Compound & Space group & Theory & Result \\
\hline
ThSc2 & R-3m & r2SCAN meta-GGA & resistivity–mean free path product along the worst axis 14.8 ×10⁻¹⁶ Ω m² \\
Pd5PtSn4 & Immm & r2SCAN meta-GGA & bare plasma frequency ω_pl 4.42 eV; root mean square (RMS) electron velocity on the Fermi surface 6.94 ×10⁵ m/s; ρλ 18.2 ×10⁻¹⁶ Ω m²; minimum plasma energy ħω_p 4.05 eV; ω_p,max 4.83 eV; resistivity scaling figure of merit ρλ for the best axis 15.6 ×10⁻¹⁶ Ω m² \\